Simulation summary

HSE06 predicts that the (100) surface of PdPb2 in I4/mcm (6.9 Å film) has a density of states within about 0.2 eV of the Fermi level of 0.296 states/eV per atom.
HISS gives the (101) surface plane of Sr6Sb3O2 in I4/mmm, No. 139 (9.7 Å slab) a density of states within about 0.2 eV of the Fermi level of 0.660 states/eV per atom.
HSE06 predicts that the (110) surface of B2 GdAl in Pm-3m (7.6 Å film) has a density of states within about 0.2 eV of the Fermi level of 0.407 states/eV per atom, a spin polarisation near the Fermi level of 35.98 % and a largest spin moment on one atom of 7.105 μB.
PBEsol gives W2B3 in Imm2, No. 44 a density of states within about 0.2 eV of the Fermi level of 0.259 states/eV per atom, a shear modulus (Hill average) of 238.2 GPa, a Young's modulus (Hill average) of 580.2 GPa, a Poisson's ratio (Hill average) of 0.218, a longitudinal speed of sound in a polycrystal of 6.912 km/s and a transverse speed of sound in a polycrystal of 4.150 km/s.
r2SCAN gives the (0001) surface plane of CrRh3 in P63/mmc, No. 194 (4.2 Å slab) (remark: doubtful) a density of states within about 0.2 eV of the Fermi level of 1.242 states/eV per atom, a spin polarisation near the Fermi level of 44.87 % and a largest spin moment on one atom of 3.420 μB.
r2SCAN+D3(BJ)-ATM gives Mg4ZnSn3 in P4/mmm, No. 123 a density of states within about 0.2 eV of the Fermi level of 0.383 states/eV per atom.
HSE06 gives YNbSi in P4/nmm, No. 129 a density of states within about 0.2 eV of the Fermi level of 0.909 states/eV per atom.
MS-B86bl gives the (100) surface plane of MoRh4Pt4 in I4/mmm, No. 139 (8.2 Å slab) a density of states within about 0.2 eV of the Fermi level of 1.506 states/eV per atom.
r2SCAN predicts that the (11-20) surface of La2BiTe in R-3m (6.9 Å film) has a density of states within about 0.2 eV of the Fermi level of 0.457 states/eV per atom.
r2SCAN+rVV10 predicts that CoCu2Al2 in I4mm, No. 107 has a density of states within about 0.2 eV of the Fermi level of 0.404 states/eV per atom, a spin polarisation near the Fermi level of -21.31 % and a largest spin moment on one atom of 0.958 μB.
HSEsol predicts that the (001) surface plane of PtAu4Ag4 in I4/mmm, No. 139 (6.2 Å slab) (remark: doubtful: the k-mesh, or the interpolation on it, may be too coarse) has a density of states within about 0.2 eV of the Fermi level of 0.280 states/eV per atom.
r2SCAN predicts that the (100) surface plane of ZrNbSb in Pnma, No. 62 (3.7 Å slab) (remark: doubtful) has a density of states within about 0.2 eV of the Fermi level of 0.829 states/eV per atom.
vdW-DF3-opt1 gives the (110) surface plane of BaZn in Pm-3m, No. 221 (16.9 Å slab) a density of states within about 0.2 eV of the Fermi level of 0.908 states/eV per atom.
TASK gives a (010) film of Cu2SiS3 (about 11 Å thick (on the ordered crystal's own axes), with Te for the outermost S) a density of states within about 0.2 eV of the Fermi level of 0.124 states/eV per atom.
HSE06 predicts that the (10-10) surface plane of Sc3RuRh2Ga3 in P-62m, No. 189 (18.9 Å slab) has a density of states within about 0.2 eV of the Fermi level of 0.449 states/eV per atom.
SCAN+rVV10 gives IrPtSn4 in P4/mmm, No. 123 a density of states within about 0.2 eV of the Fermi level of 0.215 states/eV per atom.
r2SCAN+rVV10 gives the (11-20) surface plane of Ba2RhNi in R3m, No. 160 (4.2 Å slab) a density of states within about 0.2 eV of the Fermi level of 0.711 states/eV per atom, a spin polarisation near the Fermi level of -23.23 % and a largest spin moment on one atom of 0.685 μB.
r2SCAN gives Ti2TaSi6 in C222, No. 21 a density of states within about 0.2 eV of the Fermi level of 0.277 states/eV per atom.
HISS predicts that the (100) surface plane of Y2RhAl4Ge2 in I4/mmm, No. 139 (4.2 Å slab) has a density of states within about 0.2 eV of the Fermi level of 0.416 states/eV per atom.
LDA gives the (001) surface of AuCu3In in Imma (12.7 Å film) a density of states within about 0.2 eV of the Fermi level of 0.280 states/eV per atom.
HSEsol gives the (100) surface of Ta2Ni3 in P4/nmm (7.8 Å film) a density of states within about 0.2 eV of the Fermi level of 0.589 states/eV per atom.
r2SCAN+D3(BJ)-ATM+SOC predicts that Nb3S4 in P-3m1 has a density of states within about 0.2 eV of the Fermi level of 0.306 states/eV per atom.
PBEsol predicts that the (110) surface plane of Zr2Ta2Rh in I4/mmm, No. 139 (4.7 Å slab) has a density of states within about 0.2 eV of the Fermi level of 1.301 states/eV per atom.
r2SCAN gives the (11-20) surface of NiBiTe in P3m1 (8.0 Å film) (remark: doubtful) a density of states within about 0.2 eV of the Fermi level of 0.375 states/eV per atom.
HSE12s+SOC predicts that the (001) surface plane of MgZrSb in I4/mmm, No. 139 (14.7 Å slab) has a density of states within about 0.2 eV of the Fermi level of 0.471 states/eV per atom.
r2SCAN predicts that the (110) surface plane of Y3Ru2Au in P4/mmm, No. 123 (12.0 Å slab) (remark: doubtful) has a density of states within about 0.2 eV of the Fermi level of 0.640 states/eV per atom.
PBEsol predicts that the (001) surface of ZrGe in Pnma (5.4 Å film) has a density of states within about 0.2 eV of the Fermi level of 0.599 states/eV per atom.
LDA gives the (110) surface plane of RuB2 in Pmmn, No. 59 (4.9 Å slab) a density of states within about 0.2 eV of the Fermi level of 0.411 states/eV per atom.
r2SCAN+SOC predicts that the (11-20) surface plane of BaSr2Mg2In2 in R-3m, No. 166 (7.8 Å slab) has a density of states within about 0.2 eV of the Fermi level of 1.038 states/eV per atom.
r2SCAN+D3(BJ) gives Zr2TaS6 in C2/m, No. 12 a density of states within about 0.2 eV of the Fermi level of 0.322 states/eV per atom.
TASK predicts that Ta3W2Mo3 in Immm, No. 71 has a density of states within about 0.2 eV of the Fermi level of 0.424 states/eV per atom.
AM05 predicts that Y2Sc3 in I4/mmm, No. 139 has a density of states within about 0.2 eV of the Fermi level of 1.754 states/eV per atom.